Within PBEsol+D3(BJ), Cd incorporated on the Cu sublattice (Cd<sub>Cu</sub>) in LaCuS<sub>2</sub> (space group P2<sub>1</sub>/c) (25% Cd substitution) is found to have a computed maximum bandgap in the neighbourhood of the Fermi energy of 0.505 eV and a computed HOMO-LUMO gap of 0.000 eV. Within r2SCAN meta-GGA, Cd<sub>3</sub>S<sub>2</sub>Se (space group Immm) is found to have an a-axis lattice constant of 3.908 angstrom, a b lattice parameter of 5.538 angstrom and a cell length c of 11.74 angstrom. Within vdW-DF3-opt1, Y<sub>5</sub>Sc<sub>4</sub>In<sub>4</sub> (space group I4/m) is found to have an electronic DOS in a window of about ±0.4 eV centered on the Fermi energy of 1.171 states/eV per atom. Within r2SCANh, a neutral Ag vacancy (V<sub>Ag</sub>) in Rb<sub>5</sub>AgSb<sub>2</sub> (space group R-3m) (periodic cell with 32 atoms) (remark: doubtful) is found to have a computed maximum bandgap in the neighbourhood of the Fermi energy of 0.731 eV and a computed HOMO-LUMO gap of 0.731 eV. a (11-20)-oriented Y<sub>2</sub>InP surface (space group R-3m) (t<sub>film</sub> = 7.7 Å) was studied in HISS, where its computed E<sub>g</sub> equals 0.00 eV. Ta substituting for Cu in TiCu2Al (space group Fm-3m) (1 in 16) was studied in r2SCAN meta-GGA, where its substitution energy equals 1.54 eV. Within r2SCAN meta-GGA, BaNi3Ga2 (space group P-1) is found to have a computed E<sub>g</sub> of 0.00 eV. Within r2SCAN meta-GGA, a (001)-oriented V<sub>2</sub>Rh<sub>3</sub> surface (space group Immm) (t<sub>film</sub> = 13.7 Å) is found to have an E<sub>vac</sub> − E<sub>F</sub> of 4.20 eV. Neutral antisite In on the As sublattice (In<sub>As</sub>) (site 2 of 4) in InGa<sub>4</sub>As<sub>4</sub>Sb (space group Cm) (30-atom host supercell, chemical potentials taken from the elemental phases) was studied in r2SCAN meta-GGA, where its formation enthalpy equals 2.45 eV. a (110)-oriented In<sub>2</sub>GeS surface (space group I-42d) (t<sub>film</sub> = 4.2 Å) was studied in WC, where its computed E<sub>g</sub> (direct) equals 1.605 eV. Within optB86b-vdW, a neutral Cu-on-In antisite in Pd9CuIn2 (space group P4/mmm) (24-atom cell) is found to have an electronic DOS in a window of about ±0.4 eV centered on the Fermi energy of 0.910 states/eV per atom. Al incorporated on the Ga sublattice (Al<sub>Ga</sub>) (10-fold site) in BaZn<sub>2</sub>Ga<sub>6</sub> (space group P4/mmm) (1 of 24 replaced) was studied in SOGGA (remark: doubtful), where its electronic DOS in a window of about ±0.4 eV centered on the Fermi energy equals 0.340 states/eV per atom. The (110) surface of YTaN2O (space group Pmc21) (6.3 Å film) was studied in TASK, where its IP equals 6.08 eV. A neutral Ti vacancy (V<sub>Ti</sub>) in Ti<sub>6</sub>NO (space group R-3) (32-atom host supercell, chemical potentials taken from the elemental phases) was studied in PET-OMat-S (machine-learned potential), where its formation enthalpy equals 2.79 eV. Within DFT (PBEsol), InRhCu10 (space group Cm) is found to have an E<sub>f</sub> of 0.01 eV atom⁻¹. a (11-20)-oriented LaOH surface (space group R-3m) (t<sub>film</sub> = 6.0 Å) was studied in HSE06 hybrid DFT, where its electron affinity equals 1.06 eV.